DFT results

Q: What does optB88-vdW give for monoclinic Ac1 Lu3 O6 in Cm, no. 8 (remark: doubtful: it includes the strain energy of another functional's geometry)?
A: The energy of mixing from Ac2O3 and Lu2O3 in the P-3m1 structure is 36.53 meV/atom.